First-principles data

With r2SCAN meta-GGA, we obtain for a free-standing 0.61 nm thick (100) film of Al3Sc in Pm-3m (3 atomic layers, both faces Al-terminated, with 6 F atoms/nm² adsorbed in an ordered layer on the top face) (remark: this method missed its lab check on elements' work functions) an electron work function W, mean of the top and bottom sides of 4.19 eV.